Simulation summary

Crystal & Space group & Functional & Remark & ΔE$_{mix}$ vs. P42/mnm SiO$_{2}$ and P42/mnm GeO$_{2}$ [meV atom⁻¹] \\
\hline
SiGeO4 & I41md & GGA-PBE & doubtful: it includes the strain energy of another functional's geometry & 27.27 \\